A neutral vacancy on the aluminum sublattice (V_Al) in MgAl2S2Se2 (I41md) (28-atom cell, chemical potentials of the pure elements) was studied in r²SCAN (remark: doubtful: it includes the strain energy of another functional's geometry), where its defect formation energy equals 5.9 eV.

A neutral vacancy on the carbon sublattice (V_C) in Ti2AlC MAX phase (32-atom cell, chemical potentials of the pure elements) was studied in PET-OMat-S (machine-learned potential), where its defect formation energy equals 3.0 eV.

Within GGA-PBE, a neutral vacancy on the oxygen sublattice (V_O) (next to 1 Nb and 1 Ti) in Sr2NbTiO6 (P4/mmm) (30-atom cell, chemical potentials of the pure elements) (remark: doubtful: it includes the strain energy of another functional's geometry) is found to have a defect formation energy of 6.0 eV.

Within WC, a neutral vacancy on the barium sublattice (V_Ba) in ordered BaZr0.5Ti0.5O3 (Fm-3m) (40-atom cell, chemical potentials of the pure elements) (remark: doubtful: it includes the strain energy of another functional's geometry) is found to have a defect formation energy of 9.3 eV.